First-principles data

amorphous SiO2 with 4.1 OH per nm², reaction O-H* + O-Fe(iPr-amd)* → (O)2Fe* + HiPr-amd (later ligand exchange; following O-H* + Fe(iPr-amd)2 → O-Fe(iPr-amd)* + HiPr-amd; the grafted Fe is bonded to one O of the surface; iPr-amd = N,N'-diisopropylacetamidinato), 1.45 nm² cell by rev-vdW-DF2//r2SCAN+rVV10 (remark: r2SCAN+rVV10 missed its lab check on barriers; a lower path may exist; may be largely strain; one patch of a glass that a learned potential made) → forward reaction barrier, E_a,fwd 0.28 eV, reverse barrier from the adsorbed products 1.04 eV, maximum uphill energy along the full pathway through desorption, from any state to any later one 2.12 eV
Ge(111), with one H on each top Ge atom, etch step (*Ge)SiBr3 + Br(g) → *Ge• + SiBr4(g) (Br• breaking the last Si-Ge back bond, from the Si side), 1.25 nm² cell by rev-vdW-DF2//r2SCAN+rVV10 (remark: r2SCAN+rVV10 missed its lab check on barriers; a barrierless path may exist; its electronic state is in doubt; semilocal DFT tends to lower or remove radicals' barriers; the gas has taken charge in one state, which semilocal DFT tends to put too low) → reaction barrier with respect to the adsorbed reactant 0.08 eV
H-Si(100) surface (2×1, 1 H on each dimer atom), etch step (*Si)2(*SiH)Si• + NF3(g) → (*Si)2(*SiH)SiF + NF2(g) (the dangling bond taking F from NF3), 1.18 nm² cell by HSE06-D3(BJ)//r2SCAN+rVV10 (remark: this method missed its lab check on barriers; semilocal DFT tends to lower or remove radicals' barriers) → reaction barrier measured from the adsorbed initial state 0.26 eV, relative TS energy (separated reactants = 0) 0.15 eV, reverse barrier from the adsorbed products 3.45 eV, largest forward energy span between any two states of the reaction profile, including desorption 0.26 eV